DFT results

formula; system; theory; remark; weight of the assigned motion in the band [%]
a-SiO2 surface at a coverage of 4.1 OH/nm²; "band of the rock of CH3 bonded to C (mixed with the C-C stretch of CH3 bonded to C; the 2nd highest in wavenumber of 3 such; one mode per cell) at the reacting site after the step O-H* + SiMe3(OEt) → O-SiMe2(OEt)* + CH4, 1.5 nm² cell"; r2SCAN+rVV10; "one small patch, and a learned potential made the glass; the product may have lower forms"; 47
β-Si3N4(0001) with 6.0 NH2/nm² and 6.0 NH/nm²; "band of the torsion of CH3 bonded to C (mixed with the rock of CH3 bonded to C; skeletal bend at Ru bonded to six C and N; one mode per cell) at the reacting site after the step Ru(dmbd)(CO)3 → Ru(dmbd)(CO)2* + CO (dmbd = 2,3-dimethylbutadiene), 1.5 nm² cell"; r2SCAN+rVV10; the product may have lower forms; 43
hydroxylated (001) face of monoclinic-phase HfO2 with bridge-bonded OH at an areal density of 7.6 nm⁻²; "band of the antisymmetric Hf-O stretch of OH bonded to two Hf (mixed with the antisymmetric Hf-O stretch of O bonded to two Hf and Mo; 2 modes per cell) at the reacting site before the step O-H* + O-MoO2Cl* → (O)2MoO2* + HCl (earlier: MoO2Cl2 binds at O-H and loses Cl as HCl), 1.1 nm² cell"; r2SCAN+rVV10; less sure, as it couples to atoms that were held; 43
bare Mo(110); band of the wag of H bonded to Mo and Si (one mode per cell) at the reacting site before the step SiH2* → SiH* + H* (earlier: SiH4 dissociates at its bond to H, then the fragment gives H to the face), 1.1 nm² cell; r2SCAN+rVV10; -; 75
bare Si(001)-2×1; "band of the Si-C stretch of CH3 bonded to Si (mixed with the wag of SiH2 bonded to C and Ge; one mode per cell) at the reacting site after the step SiH3CH3(g) → SiH2CH3* + H* (at neighbouring atoms of two dimers in one row (bare Ge and bare Ge)), 2.4 nm² cell"; r2SCAN+rVV10; the product may have lower forms; 79
hydroxylated alpha-Al2O3 (0001) carrying 15.3 × 10¹⁴ bridging OH/cm²; "band of the bend of OH bonded to two Al (mixed with the bend of OH bonded to two Al and Hf; the 3rd highest in wavenumber of 3 such; one mode per cell) at the reacting site before the step O-H* + (O)2HfCl2* → (O)3HfCl* + HCl (earlier: HfCl4 binds at O-H and loses Cl as HCl, then the grafted group loses Cl as HCl to another O-H), 1.4 nm² cell"; r2SCAN+rVV10; -; 50
bare p(2x2) Ge(100) slab with buckled Ge–Ge dimers; "band of the torsion of CH3 bonded to N (mixed with the skeletal bend at Hf bonded to two Ge and three N; 4 modes per cell) at the reacting site after the step Hf(NMe2)4 → Hf(NMe2)3* + NMe2*, 1.3 nm² cell"; r2SCAN+rVV10; the product may have lower forms; 56